Calculated properties

* GaAs (gallium(III) arsenide), complex of a missing arsenic atom and carbon at the arsenic position (v_As–C_As), total spin moment of 1 μB in the +1 charge state and 0 μB in the 0 charge state: hybrid DFT (HSE06) (remark: one charge is never the lowest (negative U); one vibration describes it poorly; from an extrapolated curve; such values missed their lab check) Huang Rhys factor (charge +1, from the geometry of charge 0) 78
* monoclinic HfO2 in P21/c, vacancy of Hf next to interstitial H, net spin 0 μB at charge -1 and 1 μB at charge -2, in a metastable form at charge -2: HISS (remark: a lower electronic state was found; one charge is never the lowest (negative U); one vibration describes it poorly; from an extrapolated curve; such values missed their lab check) Huang Rhys factor (charge -2, from the geometry of charge -1) 140
* wurtzite ZnO in P63mc, In on Zn's site next to a vacancy of O, net spin 0 μB at charge +3 and 1 μB at charge +2, in a metastable form at charge +3: DD-r2SCAN (remark: one charge is never the lowest (negative U); the pair isn't bound at some charges; one vibration describes it poorly; such values missed their lab check) Huang Rhys factor (charge +3, from the geometry of charge +2) 91, effective phonon energy (charge +3, along the +3/+2 configuration coordinate) 10 meV, Huang Rhys factor (charge +2, from the geometry of charge +3) 84, effective phonon energy (charge +2, along the +3/+2 configuration coordinate) 16 meV, emission width at 0 K (electron capture at charge +3) 0.36 eV
* rhombohedral perovskite lanthanum aluminum oxide, nitrogen at the oxygen position (N_O), spin-polarized, total moment 0 μB at charge state +3 and 1 μB at charge state +2, not the lowest-energy structure but a metastable one at charge state +3: DD-r2SCAN (remark: a lower electronic state was found; one charge is never the lowest (negative U); one vibration describes it poorly; from an extrapolated curve; such values missed their lab check) Huang Rhys factor (charge +2, from the geometry of charge +3) 140
* 4H-silicon carbide, complex of fluorine at an interstitial site and aluminum at the silicon position (Fᵢ–Al_Si), hexagonal Si site, spin moment 0 μB in charge state 0 and 1 μB in charge state -1, metastable in charge state 0: HISS (remark: one charge is never the lowest (negative U); one vibration describes it poorly; such values missed their lab check) Huang Rhys factor (charge 0, from the geometry of charge -1) 61, effective phonon energy (charge 0, along the 0/-1 configuration coordinate) 36 meV, effective phonon energy (charge -1, along the 0/-1 configuration coordinate) 44 meV
* zircon-type ZrSiO₄, missing zirconium atom (v_Zr), total spin moment of 0 μB in the -2 charge state and 1 μB in the -3 charge state: DFT (r2SCAN) (remark: a lower electronic state was found; one charge is never the lowest (negative U); one vibration describes it poorly; such values missed their lab check) Huang Rhys factor (charge -2, from the geometry of charge -3) 11, effective phonon energy (charge -2, along the -2/-3 configuration coordinate) 89 meV, Huang Rhys factor (charge -3, from the geometry of charge -2) 100, effective phonon energy (charge -3, along the -2/-3 configuration coordinate) 41 meV
* C in Fd-3m, As on C's site next to interstitial H, net spin 0 μB at charge +2 and 1 μB at charge +1: hybrid DFT (HSE06) (remark: the pair isn't bound at some charges; one vibration describes it poorly; such values missed their lab check) Huang Rhys factor (charge +2, from the geometry of charge +1) 9.0, effective phonon energy (charge +2, along the +2/+1 configuration coordinate) 55 meV, Huang Rhys factor (charge +1, from the geometry of charge +2) 22, effective phonon energy (charge +1, along the +2/+1 configuration coordinate) 107 meV